First-principles data

## ZrTiNi2Ge4 (P4mm, tetragonal), at 20 GPa
r2SCAN results
lattice constant a: 3.612 Å
lattice constant c: 8.345 Å
density: 8.342 g/cm³
mean distance to the nearest neighbour: 2.462 Å
shortest distance from Ti to its first shell of neighbours: 2.616 Å
longest distance from Ti to its first shell of neighbours: 2.719 Å